Calculated properties

r²SCAN predicts that Mg14Rh6IrCu21 (space group R-3) has a ΔH_f of -0.22 eV per atom.

HSE gives AlLiO2 (space group P41212) a ΔH_f of -2.84 eV per atom. Measurements on AlLiO2 (P41212) find a formation enthalpy of -3.0799 eV/atom (γ, 298.15 K, solution calorimetry).

r²SCAN gives AlGaLi2Ge2 (space group P-4m2) a ΔH_f of -0.34 eV per atom.

r2SCAN+rVV10 predicts that Be2Se3 (space group Cm) (no spin) has a ΔH_f of -0.62 eV per atom.

r²SCAN gives Ti2Ge2N (space group R-3m) a ΔH_f of -0.93 eV per atom.

HSE predicts that Sr2Al2S5 (space group P41212) has a ΔH_f of -1.73 eV per atom.

r²SCAN predicts that WTiZrHf2C5 (space group P63mc) has a ΔH_f of -0.83 eV per atom.

r²SCAN gives AlZnMgNaTe4 (space group Pc) a ΔH_f of -0.79 eV per atom.